Compound & System & Method & Remark & Result \\
\hline
a-Si$_{3}$N$_{4}$ surface bearing 4.3 NH$_{2}$ groups and 4.3 NH groups per nm² & reaction NH2* + ethanedithiol → C2H5S2* + NH3 (ethanedithiol = 1,2-ethanedithiol), surface cell area 1.16 nm² & HSE06-D3(BJ)//r2SCAN+rVV10 & not checked against measurements; its edge-sharing tetrahedra may be unusually reactive; one patch of a glass that a learned potential made; the gaseous product is hardly bound there; the slab has a lower form & ΔE, separated reactants → adsorbed products -0.06 eV \\
hydrogenated amorphous silicon-carbon alloy (a-SiC:H) with 42 at.% H (model composition Si$_{40}$C$_{44}$H$_{60}$) & reaction Si-Si + H2 → Si-H + H-Si of one molecule with one Si-Si bond, at one 2.49 Å bond picked for a low product, with the attacked Si bonded to 3 C and 1 Si, and the leaving Si to 1 H, 2 C and 1 Si at angles of 96°, 107° and 119° to the bond & r2SCAN on r2SCAN+rVV10 geometries & the same calculation in r2SCAN+rVV10 missed its lab check on reaction energies; the glass is a bond-switching model & overall reaction energy from the free gas molecule and guest-free glass to the product (negative if downhill) -0.74 eV \\
the reaction CH3NCH2* + O* → CH3NCH* + OH* on Mo(110) & - & rev-vdW-DF2 & not checked against measurements & ΔE$_{r}$ (each adsorbed species calculated separately) 0.47 eV \\
CHNH$_{2}$_ad → CNH$_{2}$_ad + H_ad on TiSi$_{2}$(021) (C49 phase, Si termination, axes b > c > a) & - & optB88-vdW//rev-vdW-DF2 & not checked against measurements & ΔE$_{r}$ (each adsorbed species calculated separately) 0.17 eV \\
Si(111) with one H bonded to every outermost Si atom & etch step (*Si)GeHF2 → *SiH + GeF2(g) (GeF2 leaving), 1.15 nm² supercell & ωB97M-V//r2SCAN+rVV10 with a CCSD(T) cluster correction & not checked against measurements & ΔE$_{rxn}$ (to adsorbed products) 0.42 eV \\
reaction SiFI$_{2}$* → SiFI* + I* on Ru/Si-terminated CsCl-type RuSi(110) & - & optB88-vdW//rev-vdW-DF2 & not checked against measurements & ΔE$_{r}$ (each adsorbed species calculated separately) 0.10 eV \\
reaction W(Cp)* → W(cyclo[CCHCHCHCH])* + H* on W(110) & - & optB88-vdW//rev-vdW-DF2 & this method puts whole depositions too far uphill & ΔE$_{r}$ (each adsorbed species calculated separately) -0.18 eV \\
SiF* + H* -> HF* + Si* step on the Rh(211) slab & - & RPBE//rev-vdW-DF2 & not checked against measurements & ΔE$_{r}$ (each adsorbed species calculated separately) 1.56 eV \\
m-HfO$_{2}$($\bar{1}$11) fluorinated to 18.3 F per nm² & ligand transfer F* + AlH(CH3)2 → H* + AlF(CH3)2, which hands H to a top Hf atom (originally bonded to 5 F and 3 O), 1.31 nm² supercell & HSE06-D3(BJ)//r2SCAN+rVV10 & not checked against measurements; other bonds change too; the starting site has a lower form; the surface is metastable, as it has a lower form & overall reaction energy, separated reactants to separated products -0.17 eV; energy of reaction from the isolated reactants to the adsorbed products, without desorption -2.58 eV; desorption energy (E$_{des}$) of the gas-phase product 2.41 eV \\
the reaction Al(CH3)Cl* → Al(CH3)* + Cl* on Al/Rh-terminated RhAl(110) & - & r2SCAN+rVV10//rev-vdW-DF2 & this method puts whole depositions too far uphill & ΔE$_{r}$ (each adsorbed species calculated separately) -0.17 eV \\
the reaction B2* → 2 B* on Al-terminated θ-CuAl2(001) & - & RPBE//rev-vdW-DF2 & not checked against measurements & ΔE$_{r}$ (each adsorbed species calculated separately) 0.03 eV \\
decomposition of surface-bound P2 to 2 surface-bound phosphorus atoms on the Ir(111) facet & - & RPBE//rev-vdW-DF2 & not checked against measurements & ΔE$_{r}$ (each adsorbed species calculated separately) -1.13 eV \\
OH* dissociation to H* and O* on the Pt(111) surface & - & rev-vdW-DF2 & not checked against measurements & ΔE$_{r}$ (each adsorbed species calculated separately) -0.03 eV \\
the reaction chain-C6* → CCCC* + C2* on Al/Co-terminated CoAl(110) & chain-C6: a chain of bare carbon atoms & r2SCAN+rVV10//rev-vdW-DF2 & not checked against measurements; the program warned about an electronic state; the slab's lower magnetic state isn't used & ΔE$_{r}$ (each adsorbed species calculated separately) -0.18 eV \\
Si$_{27}$C$_{18}$O$_{45}$H$_{54}$ supercell representing low-k OSG (SiCOH) with 2 terminal methyls per 3 Si & reaction Si-O + NH3 → Si-NH2 + H-O of one molecule with one Si-O bond, lowest located in a site search for this bond type & PBE0-D3(BJ) on r2SCAN+rVV10 geometries & the same calculation in r2SCAN+rVV10 missed its lab check on reaction energies; the glass is a bond-switching model & overall reaction energy from the free gas molecule and guest-free glass to the product (negative if downhill) 0.05 eV \\
TiBr4* + AlCl2* → AlBrCl2* + TiBr3* step on the (110) surface of Al3Ti with Al termination & - & RPBE//rev-vdW-DF2 & this method puts whole depositions too far uphill; the program warned about an electronic state & ΔE$_{r}$ (each adsorbed species calculated separately) -0.04 eV \\
amorphous Ta$_{2}$O$_{5}$ surface with an OH density of 4.7 nm⁻² & reaction O-H* + Ru(EtCp)(NC4H4) → O-Ru(NC4H4)* + EtCpH (Ru(EtCp)(NC4H4) = (ethylcyclopentadienyl)(pyrrolyl)ruthenium), surface cell area 1.27 nm² & ωB97M-V//r2SCAN+rVV10 & not checked against measurements; one patch of a glass that a learned potential made; the slab has a lower form & ΔE, separated reactants → adsorbed products -0.16 eV; overall reaction energy, separated reactants to separated products 1.25 eV; product desorption energy 1.41 eV \\
CH$_{3}$NH(ads) → CH$_{3}$N(ads) + H(ads) on Si-terminated CoSi$_{2}$(111) & - & r2SCAN+rVV10//rev-vdW-DF2 & not checked against measurements & ΔE$_{r}$ (each adsorbed species calculated separately) 0.81 eV \\
the reaction HiPr-amd* → iPr-amd* + H* on Ni-terminated δ-Ni2Si(100) (axes b < a < c) & HiPr-amd: N,N'-diisopropylacetamidine, iPr-amd: N,N'-diisopropylacetamidinate & RPBE//rev-vdW-DF2 & not checked against measurements & ΔE$_{r}$ (each adsorbed species calculated separately) 0.19 eV \\
BSG dielectric containing four boron atoms per 15 silicon atoms (represented by Si$_{30}$B$_{8}$O$_{72}$) & reaction B-O + HF → B-F + H-O of one molecule with one B-O bond, for one 1.37 Å B–O bond chosen for a low-energy transition state, attacked B bonded to 3 O, leaving O bonded to 1 B and 1 Si with a bond angle of 125° & PBE0-D3(BJ) on r2SCAN+rVV10 geometries & the same calculation in r2SCAN+rVV10 missed its lab check on reaction energies; the glass is a bond-switching model; the attacked bond doesn't fully break & overall reaction energy from the free gas molecule and guest-free glass to the product (negative if downhill) -0.35 eV \\
H-transfer step from adsorbed CHCHC(CC)CHCHCC to the Ru(0001) surface, CHCHC(CC)CHCHCC* → CCHC(CC)CHCHCC* + H* & - & rev-vdW-DF2 & not checked against measurements & ΔE$_{r}$ (each adsorbed species calculated separately) -0.31 eV \\
amorphous MoO$_{3}$ surface bearing 4.1 OH groups per square nanometer, a model of the native oxide on Mo metal & reaction [C2H5O]* + Hf(NMe2)4 → NMe2* + [C2H5O]Hf(NMe2)3 (Hf(NMe2)4 = tetrakis(dimethylamido)hafnium) at a full inhibitor layer of ethanol (bound by EtOH + OH* → C2H5O* + H2O; 3.4 per nm²), less one molecule per cell,, surface cell area 1.46 nm² & r2SCAN+rVV10 & not checked against measurements; one patch of a glass that a learned potential made & ΔE, separated reactants → adsorbed products -2.23 eV; overall reaction energy, separated reactants to separated products -0.75 eV \\
H-transfer step from adsorbed CHCHCHCHCC to the Cu(111) surface, CHCHCHCHCC* → CCHCHCHCC* + H* & - & RPBE//rev-vdW-DF2 & not checked against measurements & ΔE$_{r}$ (each adsorbed species calculated separately) 0.13 eV \\
H-transfer step from adsorbed CH$_{3}$CH(CH$_{3}$)OH to the Co(0001) surface, CH$_{3}$CH(CH$_{3}$)OH* → CH$_{3}$CH(CH$_{2}$)OH* + H* & - & rev-vdW-DF2 & not checked against measurements & ΔE$_{r}$ (each adsorbed species calculated separately) 0.11 eV \\